Crystal, Symmetry, Case, Functional, Result
xenotime-type LaPO4, -, "gap: HSE06, wavelength: 257, thickness: 500", r²SCAN with independent particles and HSE06's gap, spread of the absorption onset energy E_onset between polarisations 0.14 eV; absorption coefficient at 257 nm 0.00 per μm; ε∞ (IPA) 2.95; Abbe number 69.3
perovskite SrHfS3, Pnma, "gap: HSE06, wavelength: 450, thickness: 500", r²SCAN with independent particles and HSE06's gap, spread of the absorption onset energy E_onset between polarisations 0.03 eV; absorption coefficient at 450 nm 15.93 per μm; theoretical maximum solar cell efficiency for a film 500 nm thick 14.5 %; ε∞ (IPA) 7.03
KCuSe, P6_3/mmc, "gap: HSE06, wavelength: 808, thickness: 500", r²SCAN with independent particles and HSE06's gap, spread of the absorption onset energy E_onset between polarisations 2.56 eV; absorption coefficient at 808 nm 4.44 per μm; theoretical maximum solar cell efficiency for a film 500 nm thick 33.1 %; ε∞ (IPA) 5.78
thoreaulite (SnTa2O6), -, "gap: G0W0, wavelength: 589, thickness: 500", r²SCAN+rVV10 with independent particles and G0W0's gap, spread of the absorption onset energy E_onset between polarisations 0.24 eV; absorption coefficient at 589 nm 0.00 per μm; ε∞ (IPA) 5.01; Abbe number 22.7
Rb2TeSe4, C2/m, "gap: G0W0, wavelength: 589, thickness: 500", r²SCAN+rVV10 with independent particles and G0W0's gap, spread of the absorption onset energy E_onset between polarisations 0.27 eV; absorption coefficient at 589 nm 1.42 per μm; theoretical maximum solar cell efficiency for a film 500 nm thick 19.1 %; ε∞ (IPA) 7.15
Rb2Se3, Cmc2_1, "gap: G0W0, wavelength: 480, thickness: 500", r²SCAN+rVV10 with independent particles and G0W0's gap, spread of the absorption onset energy E_onset between polarisations 0.36 eV; absorption coefficient at 480 nm 7.84 per μm; theoretical maximum solar cell efficiency for a film 500 nm thick 16.3 %; ε∞ (IPA) 4.75
Cs2Se2, Pbam, "gap: HSE06, wavelength: 480, thickness: 500", r²SCAN+rVV10 with independent particles and HSE06's gap, spread of the absorption onset energy E_onset between polarisations 0.09 eV; absorption coefficient at 480 nm 0.59 per μm; theoretical maximum solar cell efficiency for a film 500 nm thick 8.9 %; ε∞ (IPA) 4.30
scheelite SrWO4, -, "gap: HSE06, wavelength: 589, thickness: 500", r²SCAN with independent particles and HSE06's gap, spread of the absorption onset energy E_onset between polarisations 0.16 eV; absorption coefficient at 589 nm 0.00 per μm; ε∞ (IPA) 3.64; Abbe number 40.7